At the r2SCAN meta-GGA level, the Ag<sub>2</sub>Cr<sub>2</sub>TiSe<sub>6</sub>(10-10) surface (space group P-31m, no. 162) (10.8-Å-thick slab) shows a mean nearest-neighbor separation of 2.503 Å, a film thickness measured between the outermost atomic centers of 9.562 Å and a minimum nearest-neighbour distance of 2.411 Å.

At the DFT (PBEsol) level, Ba4S3O (space group P-43m) shows an average electron effective mass of 0.39 m₀.

At the PBEsol+D3(BJ) level, SrMgH<sub>4</sub> (space group Cmc2<sub>1</sub>, no. 36) shows a calculated lowest direct band-gap energy E<sub>dir</sub> of 3.010 eV.

At the MACE-MPA-0 (machine-learned potential) level, Ti<sub>2</sub>NiP (space group P2<sub>1</sub>/m, no. 11) shows a volume of 13.8 Å³ per atom.